Computed values

Hg₃Zn₂S₅ (space group I4̄m2, no. 119) | r2SCAN meta-GGA | hole effective mass m_h* harmonically averaged over directions: 0.201 m0 | median energy of optical transitions: 4.951 eV
Mg₂Zn₃S₅ (space group I4̄m2, no. 119), at the lattice parameters of Mg₂Cd₃S₅ | DFT (PBEsol) | hole effective mass m_h* harmonically averaged over directions: 0.548 m0
ZnCdSe₄ (space group P2₁/c, no. 14), shear strain of +2.25% between the [001] and [010] directions | DFT (PBEsol) | hole effective mass m_h* harmonically averaged over directions: 0.371 m0 | energy relative to the unstrained structure: 0.978 meV per atom | shear stress component: 0.630 GPa
PbZrO₃ (space group Amm2, no. 38) | PBEsol+U | hole effective mass m_h* harmonically averaged over directions: 0.589 m0
CdHgZn₆Te₈ (space group Cm, no. 8), uniaxial strain ∥ [010]: -1.5% | r2SCAN meta-GGA | hole effective mass m_h* harmonically averaged over directions: 0.274 m0 | energy relative to the unstrained structure: 1.317 meV per atom | uniaxial tensile stress (negative in compression): -0.885 GPa
post-perovskite MgGeO₃ | DFT (PBEsol) | hole effective mass m_h* harmonically averaged over directions: 1.731 m0
chrysene (C₁₈H₁₂), P = 2 GPa | r2SCAN+D3(BJ) | hole effective mass m_h* harmonically averaged over directions: 1.577 m0
BaPb₂Te₃ (space group P3̄m1, no. 164), (0001) plane strained biaxially by +1%, remaining dimensions unchanged | rMS-RPBEl | hole effective mass m_h* harmonically averaged over directions: 0.379 m0 | energy relative to the unstrained structure: 1.513 meV per atom | mean in-plane stress σ_∥ (positive = tensile): 0.704 GPa
Al₇AsSb₆ (space group I4̄m2, no. 119) | r2SCAN meta-GGA | hole effective mass m_h* harmonically averaged over directions: 0.217 m0
W₂MoSe₆ (space group P6̄m2, no. 187), +0.75% isotropic strain within the (0001) plane | r2SCAN+D3(BJ) | hole effective mass m_h* harmonically averaged over directions: 0.868 m0 | energy relative to the unstrained structure: 1.579 meV per atom | mean in-plane stress σ_∥ (positive = tensile): 1.679 GPa
C₁₈H₁₂N₄ (space group P1̄, no. 2) | r2SCAN+rVV10 (remark: doubtful) | hole effective mass m_h* harmonically averaged over directions: 0.743 m0
PbGeO3 (space group Pmmn) | DFT-LDA (remark: doubtful) | hole effective mass m_h* harmonically averaged over directions: 1.922 m0